clean W(100) surface, one impact of a neutral 15 eV He atom, incident along the normal, on a line that passes 1.45 Å from W at the top and 1.35 Å from W 1.5 Å below the top, slab at 0 K | PBEsol molecular dynamics (remark: not checked against measurements; the slab relaxed to another structure in this functional; one trajectory, not a mean) | greatest depth of the He (below the host's highest atom, negative above it) 9.45 Å | greatest recoil energy of any of the slab's atoms 1.34 eV